According to TASK, hexagonal Ga3 Mg10 Zn3 (space group P-62m, no. 189) has an electronic density of states near the Fermi level (within about 0.4 eV) of 0.306 states/eV per atom. At the GGA-PBEsol level, the neutral Fe vacancy in tetragonal Fe1 Ni1 Pt2 (space group P4mm, no. 99) (calculated in a cell of 32 atoms) shows an electronic density of states near the Fermi level (within about 0.4 eV) of 1.195 states/eV per atom, a DOS spin polarization near E_F of -26.62 %, a net spin magnetisation per cell of 28.59 Bohr magnetons and a highest spin moment of any atom of 2.923 Bohr magnetons.